Computed values

Task: estimate the r2SCAN-D4/SMD//B3LYP-D4 with no outer waters result for the aqueous-phase conversion of [Al(H2O)6]³⁺ to [Al(C8H4O4)(H2O)4]⁺ by uptake of C8H4O4²⁻ and loss of 2 H2O (ligand, in any protonation state: phthalate) (remark: the same calculation in ωB97M-V/SMD missed its lab check; the method's mean absolute error on like measurements is 10.1 log units).
Answer: log10 of the association constant at 25 °C 20.7

Task: estimate the r2SCAN-D4/SMD//B3LYP-D4 with no outer waters result for the equilibrium between [Ba(H2O)9]²⁺ + C2H4O7P2⁴⁻ and [Ba(C2H4O7P2)(H2O)4]²⁻ + 5 H2O in water (ligand, in any protonation state: 1-hydroxyethane-1,1-diphosphonate) (remark: the same calculation in ωB97M-V/SMD missed its lab check; the method's mean absolute error on like measurements is 10.1 log units).
Answer: log10 of the association constant at 25 °C 17.9

Task: estimate the ωB97M-V/SMD//B3LYP-D4 with 12 explicit outer waters plus a DLPNO-CCSD(T) correction found without them result for the ligand exchange reaction [Sn(C3H4N2)(H2O)3]²⁺ + C3H4N2 → [Sn(C3H4N2)2(H2O)2]²⁺ + H2O in water (ligand, in any protonation state: imidazole) (remark: the same calculation in ωB97M-V/SMD missed its lab check; the method's mean absolute error on like measurements is 2.3 log units).
Answer: log10 of the association constant at 25 °C 5.8

Q: What does LC-ωPBE-D3(BJ)/SMD//B3LYP-D4 with no outer waters give for the aqueous equilibrium [Rh(H2O)6]³⁺ + C3H2O4²⁻ ⇌ [Rh(C3H2O4)(H2O)4]⁺ + 2 H2O (ligand, in any protonation state: malonate) (remark: the same calculation in ωB97M-V/SMD missed its lab check; the method's mean absolute error on like measurements is 10.4 log units)?
A: The log10 of the association constant at 25 °C is 28.7.

Q: What does PBE0-D3(BJ)/SMD//B3LYP-D4 with no outer waters give for the aqueous equilibrium [La(H2O)9]³⁺ + C10H12N2O8⁴⁻ ⇌ [La(C10H12N2O8)(H2O)3]⁻ + 6 H2O (ligand, in any protonation state: ethylenediaminetetraacetate) (remark: the same calculation in ωB97M-V/SMD missed its lab check; the method's mean absolute error on like measurements is 10.0 log units)?
A: The log10 of the association constant at 25 °C is 37.9.

Task: estimate the ωB97M-V/SMD//B3LYP-D4 with 12 explicit outer waters result for the reaction [Au(C2H3O2)(H2O)3]²⁺ + C2H3O2⁻ ⇌ [Au(C2H3O2)2(H2O)2]⁺ + H2O in aqueous solution (ligand, in any protonation state: acetate) (remark: this method missed its lab check; the method's mean absolute error on like measurements is 2.5 log units).
Answer: log10 of the association constant at 25 °C 6.1 and standard Gibbs free energy change for the reaction at 25 °C -35.0 kJ mol⁻¹

Q: What does ωB97M-V/C-PCM//B3LYP-D4 with no outer waters give for the aqueous equilibrium [VO(H2O)5]²⁺ + C2H3O2⁻ ⇌ [VO(C2H3O2)(H2O)4]⁺ + H2O (ligand, in any protonation state: acetate) (remark: the same calculation in ωB97M-V/SMD missed its lab check)?
A: The log10 of the association constant at 25 °C is 19.3.

Task: estimate the DLPNO-CCSD(T)/CBS//B3LYP-D4 plus ωB97M-V/SMD solvation with no outer waters result for the aqueous complexation equilibrium Ag(C3H4N2)(H2O)2⁺ + C3H4N2 = Ag(C3H4N2)2⁺ + 2 H2O (ligand, in any protonation state: imidazole) (remark: the same calculation in ωB97M-V/SMD missed its lab check; the method's mean absolute error on like measurements is 9.5 log units).
Answer: log10 of the association constant at 25 °C 8.1

Q: What does PBE0-D3(BJ)/SMD//B3LYP-D4 with no outer waters give for the aqueous equilibrium [Pt(C3H4N2)(H2O)3]²⁺ + C3H4N2 ⇌ [Pt(C3H4N2)2(H2O)2]²⁺ + H2O (ligand, in any protonation state: pyrazole) (remark: the same calculation in ωB97M-V/SMD missed its lab check; the method's mean absolute error on like measurements is 10.0 log units)?
A: The log10 of the association constant at 25 °C is 14.0.

Task: estimate the PBE0-D3(BJ)/SMD//B3LYP-D4 with no outer waters result for the aqueous equilibrium [Au(SO4)(H2O)]⁻ + SO4²⁻ ⇌ [Au(SO4)2]³⁻ + H2O (ligand, in any protonation state: sulfate) (remark: the same calculation in ωB97M-V/SMD missed its lab check; the method's mean absolute error on like measurements is 10.0 log units).
Answer: log10 of the association constant at 25 °C 6.0

Task: estimate the LC-ωPBE-D3(BJ)/SMD//B3LYP-D4 with no outer waters result for the aqueous-phase conversion of [Mo(H2O)6]³⁺ to [Mo(C4H4O6)(H2O)3]⁺ by uptake of C4H4O6²⁻ and loss of 3 H2O (ligand, in any protonation state: L-tartrate) (remark: the same calculation in ωB97M-V/SMD missed its lab check; the method's mean absolute error on like measurements is 10.4 log units).
Answer: log10 of the association constant at 25 °C 18.8

Task: estimate the r2SCAN-D4/SMD//B3LYP-D4 with no outer waters result for the aqueous equilibrium [Cu(H2O)6]²⁺ + C6H12NO4⁻ ⇌ [Cu(C6H12NO4)(H2O)2]⁺ + 4 H2O (ligand, in any protonation state: bicinate) (remark: the same calculation in ωB97M-V/SMD missed its lab check; the method's mean absolute error on like measurements is 10.1 log units).
Answer: log10 of the association constant at 25 °C 23.4